GGA-PBEsol run on orthorhombic Mn3Zn11 intermetallic (Immm), (001) plane strained biaxially by -3% finished: length of lattice vector a = 2.576 Å, b lattice parameter = 11.29 Å, cell parameter along the c axis = 12.86 Å, ρ_calc = 7.848 g/cm3, mean nearest-neighbor separation = 2.485 Å, distance from zinc to the closest atom in its first coordination shell = 2.426 Å
r²SCAN run on trigonal Li2VF6 (lithium vanadium fluoride) (P-31m) finished: V/N = 9.8 Å³ per atom
GGA-PBEsol run on trigonal MgBeCd2Te4 (magnesium beryllium cadmium telluride) (P3m1) finished: V/N = 30.9 Å³ per atom
N12 run on W2Mo4AlGa (P-1), Pmmm order finished: near-Fermi-level density of states (DOS, window half-width ≈ 0.4 eV) = 0.455 states/eV per atom